{"compound": "amorphous InGaZnO4 quenched at 3 K/ps", "system": "In atom (bonded to 6 O; to 5 O without the defect; 2.86 Å from the defect) at interstitial H (charge -1; as a hydroxyl; nearest metals Zn at 2.5 Å, Ga at 2.7 Å, Ga at 2.8 Å, Zn at 2.8 Å and In at 2.9 Å)", "method": "HSE06 on r2SCAN geometries", "remark": "such values missed their lab check, which had only other elements; a learned potential made the glass; metals trap two of the electrons, and in HSE06 such forms are almost never as stable as charge +1", "quadrupole coupling C_Q of ¹¹⁵In [MHz]": 67}